Br2 Cl2 Li1 Lu1 (space group P2/c, monoclinic) (gap: HSE06, wavelength: 589, thickness: 500) was studied in r²SCAN+rVV10, where its calculated Kane energy of the transition across the least direct gap equals 0.08 eV. Al2 In1 Na1 S4 (space group P4/mcc, tetragonal) (gap: HSE06, wavelength: 589, thickness: 500) was studied in r2SCAN meta-GGA, where its calculated Kane energy of the transition across the least direct gap equals 5.24 eV. Within r²SCAN+rVV10, pyrargyrite Ag3SbS3 (space group R3c) (gap: HSE06, wavelength: 589, thickness: 500) is found to have a calculated Kane energy of the transition across the least direct gap of 0.04 eV. PtBr₄ (platinum(IV) bromide) (space group I4₁/a, tetragonal) (gap: HSE06, wavelength: 589, thickness: 500) was studied in r²SCAN+rVV10, where its calculated Kane energy of the transition across the least direct gap equals 0.17 eV. O3 Rb2 Sn2 (space group I2₁3, cubic) (gap: G0W0, wavelength: 450, thickness: 500) was studied in r²SCAN+rVV10, where its calculated Kane energy of the transition across the least direct gap equals 3.63 eV. Al1 Bi1 O3 (space group Cm, monoclinic) (gap: HSE06, wavelength: 589, thickness: 500) was studied in r2SCAN meta-GGA, where its calculated Kane energy of the transition across the least direct gap equals 3.20 eV. LiAg2IrF6 (space group R-3) (gap: HSE06, wavelength: 589, thickness: 500) was studied in r2SCAN meta-GGA, where its calculated Kane energy of the transition across the least direct gap equals 0.00 eV. Within r2SCAN meta-GGA, Ba4 O1 P2 (space group Cmce, orthorhombic) (gap: G0W0, wavelength: 480, thickness: 500) is found to have a calculated Kane energy of the transition across the least direct gap of 0.84 eV. Within r²SCAN+rVV10, Cd1 I4 Mg1 (space group Cm, monoclinic) (gap: HSE06, wavelength: 589, thickness: 500) is found to have a calculated Kane energy of the transition across the least direct gap of 0.27 eV. Cu1 Rb1 Te3 Th1 (space group Cmcm, orthorhombic) (gap: HSE06, wavelength: 589, thickness: 500) was studied in r²SCAN+rVV10, where its calculated Kane energy of the transition across the least direct gap equals 0.10 eV. Se2 Tl1 Y1 (space group R3̄m, rhombohedral) (gap: HSE06, wavelength: 589, thickness: 500) was studied in r²SCAN+rVV10, where its calculated Kane energy of the transition across the least direct gap equals 0.81 eV. Li1 Na5 Sb2 (space group P6̄m2, hexagonal) (gap: HSE06, wavelength: 808, thickness: 500) was studied in r2SCAN meta-GGA, where its calculated Kane energy of the transition across the least direct gap equals 3.75 eV.